r2SCAN+rVV10 with HSE06 band edges run on P-4m2 InGaP2(100) [zincblende (110)] on top of Pa-3 PtP2(110), lattice match 2 finished: hole barrier from InGaP2 into PtP2 = 0.0411 eV, electron barrier from PtP2 into InGaP2 = 0.0643 eV